Calculated properties

According to r2SCAN+U, a (100)-oriented K2NiF4-type Sr₂MnO₄ surface (Sr₂MnO₄-terminated, with Sr₂MnO₄ beneath, from the bulk band edges) has an electron affinity (EA) of 3.25 eV. At the DFT-r2SCAN level, vanadium hopping between interstitial positions in wurtzite ZnO [P6₃mc, hexagonal] (triply positive, unpaired electrons: 2) (remark: In r2SCAN a form with the displaced host atom further from the guest, or the host further rearranged, lies up to 0.3 eV below the lowest compact form) shows a 3D migration barrier of 1.16 eV. According to DD-RSH-CAM, a vacancy on the N sublattice in MgGa₂SiN₄ [I4̄2m, tetragonal] has a (3+/2+) CTL above the VBM of 1.13 eV, a (3+/2+) CTL below the CBM of 3.70 eV, a (2+/1+) CTL above the VBM of 1.27 eV, a (2+/1+) CTL below the CBM of 3.56 eV, a (1+/0) CTL above the VBM of 3.90 eV and a (1+/0) CTL below the CBM of 0.92 eV. At the r2SCAN with HSE06 band edges level, an interstitial H atom in Na₃Ag₃W₂O₆F₆ [R3̄, rhombohedral] (equilibrated with the crystal's decomposition phases) shows a formation energy (EF = Eg/2) of 1.45 eV.